First-principles data

crystal  symmetry  method  volume [Å³/atom]
Al3AsSb2  Imm2  revPBE  28.4